{"formula": "LaAcBiN", "sg": "P4/nmm, no. 129", "xc": "HSE06 hybrid DFT", "theoretical band gap [eV]": 0.22}
{"formula": "V3O5F", "sg": "Pc, no. 7", "xc": "HSE06 hybrid DFT", "sizes of the largest moments within atomic spheres (V) [μB]": 1.49}
{"formula": "SrPtAl", "sg": "Pbcm, no. 57", "xc": "r2SCAN meta-GGA", "mean Bader charge (Sr) [e]": 1.31, "mean Bader charge (Pt) [e]": -2.82, "mean Bader charge (Al) [e]": 1.50}
{"formula": "Y5CoTe2", "sg": "Pnma, no. 62", "xc": "r2SCAN+rVV10", "nearest neighbours (Y–Co) [Å]": 2.72, "nearest neighbours (Y–Te) [Å]": 3.11}
{"formula": "Ba3Co2RuO9", "sg": "Cm, no. 8", "xc": "r2SCAN+U", "theoretical band gap [eV]": 1.23}
{"formula": "Er2CoGa8", "sg": "P4/mmm, no. 123", "xc": "r2SCAN meta-GGA", "plasma frequency [eV]": 5.16, "rms Fermi velocity [×10⁵ m/s]": 7.27, "resistivity times mean free path [×10⁻¹⁶ Ω m²]": 14.4, "lowest plasma frequency [eV]": 3.43, "highest plasma frequency [eV]": 5.83, "resistivity times mean free path along best axis [×10⁻¹⁶ Ω m²]": 11.5}
{"formula": "SrCu2Au10", "sg": "Fmmm, no. 69", "xc": "r2SCAN meta-GGA", "resistivity times mean free path along worst axis [×10⁻¹⁶ Ω m²]": 18.7}
{"formula": "Sr3PdBi3", "sg": "C2/m, no. 12", "xc": "r2SCAN+rVV10", "field gradient Vzz (Pd) [×10²¹ V/m²]": 3.71, "field gradient's asymmetry (Pd)": 0.56, "quadrupole coupling size (Pd) [MHz]": 59.2, "highest NQR line (Pd) [MHz]": 16.9}
{"formula": "Ti3Fe8In", "sg": "R3m, no. 160", "xc": "r2SCAN meta-GGA", "plasma frequency [eV]": 2.97, "rms Fermi velocity [×10⁵ m/s]": 3.02, "resistivity times mean free path [×10⁻¹⁶ Ω m²]": 18.8, "lowest plasma frequency [eV]": 2.72, "highest plasma frequency [eV]": 3.09, "resistivity times mean free path along best axis [×10⁻¹⁶ Ω m²]": 17.1}
{"formula": "C2H4F2O6Pb2S2", "sg": "C2/c, no. 15", "xc": "r2SCAN+rVV10", "electrons per atom (filled shells, C 2p)": 3.1, "band centre from the valence band top (filled shells, C 2p) [eV]": -4.65, "electrons per atom (filled shells, O 2p)": 4.8, "band centre from the valence band top (filled shells, O 2p) [eV]": -2.91, "electrons per atom (filled shells, S 3p)": 1.3, "band centre from the valence band top (filled shells, S 3p) [eV]": -6.09}
{"formula": "KSr2LaTe4", "sg": "P2/m, no. 10", "xc": "r2SCAN+rVV10", "energy above hull [meV/atom]": 44, "cohesive energy [eV/atom]": 4.23, "density [g/cm³]": 4.83, "formation energy with spin-orbit coupling [eV/atom]": -1.842}
{"formula": "TiRh2Al8", "sg": "Immm, no. 71", "xc": "r2SCAN meta-GGA", "interband ε2 (0.5 eV)": 36, "interband ε2 (0.75 eV)": 36, "interband ε2 (1 eV)": 23, "interband ε2 (1.25 eV)": 20, "interband ε2 (1.5 eV)": 24, "interband ε2 (2 eV)": 21}
{"formula": "Rb3LiZn2F9", "sg": "P-3m1, no. 164", "xc": "r2SCAN meta-GGA", "resistivity times mean free path along worst axis [×10⁻¹⁶ Ω m²]": 234, "spin polarisation of current [%]": -100}
{"formula": "TlLa(CO3)2", "sg": "C2/c, no. 15", "xc": "r2SCAN meta-GGA", "distance to the next valence band [eV]": 0.06}
{"formula": "C15H18N2O4S", "sg": "P-1, no. 2", "xc": "r2SCAN+rVV10", "distance to the next valence band [eV]": 0.00}
{"formula": "Cs3KCa2F9", "sg": "P-3m1", "xc": "r2SCAN meta-GGA", "formation energy [eV per atom]": -3.23}